{"formula": "TiNbC₂ (titanium niobium carbide)", "sg": "R3̄m", "case": "Mo replacing Ti, 1/7 substitution", "xc": "PBEsol", "substitution energy [eV]": 1.8}
{"formula": "HgBa₂CuO₄ (mercury barium copper oxide)", "sg": "P4/mmm", "case": "Bi replacing Hg, 1/4 substitution", "xc": "PBEsol", "remark": "doubtful: it includes the strain energy of another functional's geometry", "substitution energy [eV]": 0.2}
{"formula": "NaLaTi₂O₆ (sodium lanthanum titanium oxide)", "sg": "I4̄2m", "case": "Li replacing Na, 1/4 substitution", "xc": "TPSS", "remark": "doubtful: it includes the strain energy of another functional's geometry", "substitution energy [eV]": 0.2}
{"formula": "ordered In₀.₅Ga₀.₅AlO₃", "sg": "R3", "case": "Sn replacing Al (site 2 of 2), 1/8 substitution", "xc": "PBEsol", "substitution energy [eV]": 5.6}
{"formula": "Nb₅C₂N₃", "sg": "Cm", "case": "Ta replacing Nb (site 3 of 5), 1/15 substitution", "xc": "SevenNet-0 (machine-learned potential)", "substitution energy [eV]": -0.2}
{"formula": "NbAs (niobium arsenide)", "sg": "P6̄m2", "case": "Ta replacing Nb, 1/18 substitution", "xc": "PBE", "substitution energy [eV]": 0.3}
{"formula": "NaAg2", "sg": "Fd-3m", "case": "Ti substituting for Na, 1 in 8", "xc": "PET-OMAD-S (machine-learned potential)", "substitution energy [eV]": 2.1}
{"formula": "In₂GaP₂Bi", "sg": "P3m1", "case": "Sn replacing Bi, 1/4 substitution", "xc": "vdW-DF-cx", "remark": "doubtful: it includes the strain energy of another functional's geometry", "substitution energy [eV]": -0.1}
{"formula": "W3MoO12", "sg": "Pmm2", "case": "V substituting for W (site 2 of 2), 1 in 6", "xc": "PBEsol", "remark": "doubtful", "substitution energy [eV]": 2.0}
{"formula": "InN (indium nitride)", "case": "Pb replacing In, 1/18 substitution", "xc": "r2SCAN", "substitution energy [eV]": 2.0}
{"formula": "SiPb", "sg": "P6₃mc", "case": "Sb replacing Pb, 1/18 substitution", "xc": "revTPSS", "remark": "doubtful: it includes the strain energy of another functional's geometry", "substitution energy [eV]": -0.2}
{"formula": "intermetallic LiPd₂Sn", "sg": "Fm3̄m", "case": "Au replacing Li, 1/8 substitution", "xc": "r²SCAN+SOC", "substitution energy [eV]": 1.0}